Calculated properties

| Compound | Symmetry | Case | Method | Result |
|---|---|---|---|---|
| CuAl2 | I4/mcm | randomly placed Ti atoms on Al sites, 6.2 per 100 lattice sites, or 9% of the Al sites | DFT (PBEsol) | typical Ti–Ti nearest-neighbor distance 3.93 Å; typical nearest-neighbor distance from Ti to Cu 2.63 Å; typical nearest-neighbor distance from Ti to Al 2.69 Å; typical Cu–Cu nearest-neighbor distance 2.39 Å; typical nearest-neighbor distance from Cu to Al 2.50 Å; typical Al–Al nearest-neighbor distance 2.70 Å |
| Ta | Im-3m, No. 229 | Ti randomly substituted for Ta, 12.0 defects per 100 lattice sites | DFT (PBEsol) | typical Ti–Ti nearest-neighbor distance 3.05 Å; typical nearest-neighbor distance from Ti to Ta 2.82 Å; typical Ta–Ta nearest-neighbor distance 2.81 Å |